First-principles data

| compound | symmetry | system | functional | remark | result |
|---|---|---|---|---|---|
| amorphous ternary oxide containing indium and gallium in a mole ratio of 2 to 1 | - | In atom (bonded to 6 O; 3.38 Å from the defect) (the higher in coupling of 2 such) at an O vacancy (charge 0; the missing O was bonded to 2 In and 1 Ga; nearest metals In at 1.7 Å, Ga at 1.9 Å, In at 2.4 Å, In at 3.4 Å and In at 3.4 Å) | LAK on r2SCAN geometries | such values missed their lab check, which had only other elements; a learned potential made the glass; it may ionize in a larger cell | quadrupole coupling C_Q of ¹¹⁵In 139 MHz |
| Si2N2O | Cmc2_1, orthorhombic | sinoite structure, axes c < b < a, in tension along [010], other stresses relaxed | RPBE | - | true tensile stress (at 30% tensile strain) 45.5 GPa; true tensile stress (at 32.5% tensile strain) 31.9 GPa |
| hydroxylated m-HfO2(-111) with 2.3 terminal and 2.3 bridging OH groups per nm² | - | band of the Hf-O stretch of OH bonded to two Hf (the lower in wavenumber of 2 such; one mode per cell) at the reacting site before the step O-H* + O-HfCl3* → (O)2HfCl2* + HCl (earlier: HfCl4 binds at O-H and loses Cl as HCl), 1.3 nm² cell | rev-vdW-DF2 | not checked against measurements; less sure, as it couples to atoms that were held | infrared intensity (per cell, field normal to the surface) 6.0 km/mol |
| uncovered Ta(110) surface | - | reaction ZnEt* → Zn* + Et* (further dissociation; following ZnEt2 → ZnEt* + Et*; the grafted Zn is bonded to three Ta of the surface), 1.23 nm² cell | r2SCAN+rVV10 | not checked against measurements | activation barrier 0.31 eV; reverse barrier 0.75 eV |
| reaction NiCp(NO)* → Ni(cyclo[CCHCHCHCH])(NO)* + H* on Ni/Si-terminated NiSi(111) precovered with 2.6 N(CH3)2 per nm² | - | 1.16 nm² cell | optB88-vdW//rev-vdW-DF2 | the same calculation in rev-vdW-DF2 missed its lab check on clean surfaces' barriers; the layer rearranges into a higher form than its reference, and a lower one may exist; a lower path may have been missed | energy of the transition state relative to the gas-phase reactant -0.51 eV |
| β-Si3N4(0001) (NH2: 6.0 nm⁻², NH: 6.0 nm⁻²) | - | band of the wag of NH2 bonded to Hf (2 modes per cell) at the reacting site before the step N-H* + N-Hf(NH2)3* → (N)2Hf(NH2)2* + NH3 (earlier: HfCl4 binds at N-H and loses Cl as HCl, then NH3 replaces the grafted group's Cl with NH2, releasing HCl (three times)), 1.5 nm² cell | r2SCAN+rVV10 | such values missed their lab check in r2SCAN+rVV10; less sure, as it couples to atoms that were held | harmonic wavenumber of the band's lowest mode 451 cm-1; harmonic wavenumber of the band's highest mode 479 cm-1; harmonic wavenumber (as seen by a field normal to the surface) 474 cm-1; harmonic wavenumber (as seen by a field parallel to the surface) 451 cm-1 |
| cubic Y2O3 | Ia-3, cubic | Sc dopant on an Y site (ScY), on the Y site with 6 O neighbours at a mean 2.28 Å, net spin 0 μB at charge 0 and 1 μB at charge -1 | HSE06 | such values missed their lab check | relaxation energy (charge 0, from the geometry of charge -1) 1.35 eV; Huang Rhys factor (charge 0, from the geometry of charge -1) 36; effective phonon energy (charge 0, along the 0/-1 configuration coordinate) 33 meV; effective phonon energy (charge -1, along the 0/-1 configuration coordinate) 33 meV |
| RuAl | Pm-3m, cubic | Au diffusion by exchange with a vacancy, starting from Au on Al's site and a vacancy of Al, whose lowest pair has Au moved to Ru's site | r2SCAN | a structure wasn't relaxed in its final electronic state | Bader charge of Au (at the transition state) -1.43 e; magnetic moment of Au (at the transition state) 0 μB; relaxation volume (at the transition state) 7.2 Å³; shortest Au-Al distance (at the transition state) 2.63 Å; shortest Au-Ru distance (at the transition state) 2.67 Å |